Computed values

OFR2 predicts that VMn2GaO6 (space group R3) (+1.6% biaxial strain in the (0001) plane) has a calculated band gap of 0.00 eV.